First-principles data

Formula & Space group & System & Method & Surface energy per unit area [J/m²] \\
\hline
Ni-Ru compound NiRu & P4/mmm, tetragonal & (201) surface plane, treated as non-magnetic & r²SCAN & 2.56 \\
Mg4TiN4 & P-1 & (10-1) surface & r²SCAN & 1.44 \\